Calculated properties

Compound; Case; Theory; Remark; Ionisation energy (from the bulk band edge, mean of both faces) [eV]
slab model of the antipolar orthorhombic Pbca HfO2 (201) surface (free-standing, 8 cation layers); indexed on a 10.0 × 5.2 × 5.0 Å cell, with 6 H2O taken up on each face per 74 Å² cell; one-shot HSE06 on r²SCAN+rVV10 orbitals and geometries; "this method missed its lab check; some molecules are loosely bound and turn easily; sensitive to the arrangement of H; the k-mesh can miss a band edge"; 7.55